Within r2SCAN+rVV10, monoclinic CrZn2S4 in Cm, #8 is found to have an energy of formation of -0.8 eV/atom. Within r2SCAN, W2MoN5 in Cm is found to have an energy of formation of -0.5 eV/atom. Within r2SCAN+rVV10, tetragonal Ga2FeCuTl2Te6 in P-4m2, #115 is found to have an energy of formation of -0.3 eV/atom. Within r2SCAN+rVV10, monoclinic MoInO6 in P2, #3 is found to have an energy of formation of -1.6 eV/atom. Within r2SCAN, monoclinic MoPtCu2O6 in C2, #5 (spin polarisation off) is found to have an energy of formation of -1.1 eV/atom. Within r2SCAN+U, Fe3Ti2SiO10 in P1 is found to have an energy of formation of -2.5 eV/atom. Within r2SCAN, orthorhombic NiCo in Pmma, #51 is found to have an energy of formation of 0.0 eV/atom. triclinic GaCu3O3 in P1, #1 was studied in r2SCAN, where its energy of formation equals -1.0 eV/atom. triclinic W3Bi17O33 in P1, #1 was studied in r2SCAN+U, where its energy of formation equals -1.5 eV/atom. Within r2SCAN, monoclinic NbGe6 in C2, #5 is found to have an energy of formation of 0.0 eV/atom. Within r2SCAN+rVV10, monoclinic Sc2MnSe4 in C2/m, #12 is found to have an energy of formation of -1.7 eV/atom. Within r2SCAN+U, triclinic NiSiO4 in P1, #1 is found to have an energy of formation of -2.0 eV/atom.